{"formula": "Bi on W's site in amorphous W36Si14N50", "case": "mean over sites", "xc": "RPBE on r2SCAN geometries", "remark": "not checked against measurements; a learned potential made the glass; only 1 site gave a value; sites were chosen for an easy hop of the host's atom", "defect-pair binding energy with a neighbouring V_W (positive: attractive, negative: repulsive) [eV]": 0.60, "vacancy-mechanism activation energy referenced to W self-diffusion, ΔEm − Eb with Eb positive for attraction [eV]": -0.44}
{"formula": "La on W's site in amorphous W2C", "case": "mean over sites", "xc": "r2SCAN", "remark": "not checked against measurements; a learned potential made the glass; some hops differ from the host atom's; only 2 sites gave a value; sites were chosen for an easy hop of the host's atom", "defect-pair binding energy with a neighbouring V_W (positive: attractive, negative: repulsive) [eV]": 1.59}
{"formula": "W-site Li in amorphous W39Si23N38", "case": "averaged over the different sites", "xc": "r2SCAN", "remark": "not checked against measurements; a learned potential made the glass; some hops differ from the host atom's; sites were chosen for an easy hop of the host's atom", "defect-pair binding energy with a neighbouring V_W (positive: attractive, negative: repulsive) [eV]": -0.06, "vacancy-mechanism activation energy referenced to W self-diffusion, ΔEm − Eb with Eb positive for attraction [eV]": -1.32}
{"formula": "P on W's site in amorphous Ru46W28N26", "case": "mean over sites", "xc": "PBEsol on r2SCAN geometries", "remark": "not checked against measurements; a learned potential made the glass; some hops differ from the host atom's; only 1 site gave a value; sites were chosen for an easy hop of the host's atom", "defect-pair binding energy with a neighbouring V_W (positive: attractive, negative: repulsive) [eV]": 1.24, "vacancy-mechanism activation energy referenced to W self-diffusion, ΔEm − Eb with Eb positive for attraction [eV]": 0.26}
{"formula": "W-site P in amorphous W2N", "case": "averaged over the different sites", "xc": "r2SCAN", "remark": "not checked against measurements; a learned potential made the glass; some hops differ from the host atom's; sites were chosen for an easy hop of the host's atom", "defect-pair binding energy with a neighbouring V_W (positive: attractive, negative: repulsive) [eV]": 0.15}
{"formula": "Na on W's site in amorphous Ru46W28N26", "case": "mean over sites", "xc": "RPBE on r2SCAN geometries", "remark": "not checked against measurements; a learned potential made the glass; only 1 site gave a value; sites were chosen for an easy hop of the host's atom", "defect-pair binding energy with a neighbouring V_W (positive: attractive, negative: repulsive) [eV]": -0.57, "migration barrier into a neighboring W vacancy [eV]": 0.17, "vacancy-mechanism activation energy referenced to W self-diffusion, ΔEm − Eb with Eb positive for attraction [eV]": -0.65}
{"formula": "W-site Sb in amorphous W4N", "case": "averaged over the different sites", "xc": "RPBE on r2SCAN geometries", "remark": "not checked against measurements; a learned potential made the glass; only 2 sites gave a value; sites were chosen for an easy hop of the host's atom", "defect-pair binding energy with a neighbouring V_W (positive: attractive, negative: repulsive) [eV]": 0.92, "migration barrier into a neighboring W vacancy [eV]": 0.41, "vacancy-mechanism activation energy referenced to W self-diffusion, ΔEm − Eb with Eb positive for attraction [eV]": -1.39}